- diamond (carbon), point defect Se(C), charge +1, spin 1/2, about Cs symmetry, nucleus: C with 4 C at 1.54 to 1.57 Å, 2.95 Å from the atom with the most spin, mean of 2 alike: PBEsol on HSE06 geometries isotropic ¹³C hyperfine coupling constant 42.5 MHz, ¹³C anisotropic hyperfine parameter b (A∥ = a + 2b) 0.93 MHz, Voronoi atomic spin population ρ 0.013 electrons